Simulation summary

Compound  Symmetry  Case  Functional  Remark  Total spin-up minus spin-down population of the As atoms [electrons]  Total spin-up minus spin-down population of the Ga atoms [electrons]  Total spin-up minus spin-down population of the Os atoms [electrons]
zinc blende GaAs  F-43m  Os_Ga center, 0 charge state, S = 1/2, near-C3v symmetry  DD-PBE0 on HSE06 geometries  sensitive to the k-mesh  0.29  0.24  0.47